Computed values

ordered Hf₀.₂₅Zr₀.₇₅O₂ in C222, +1.5% biaxial strain in the (100) plane by DFT-LDA => distance from zirconium to the furthest atom in its first coordination sphere 2.151 angstrom, ε⊥ (normal to the (100) plane) -1.956 %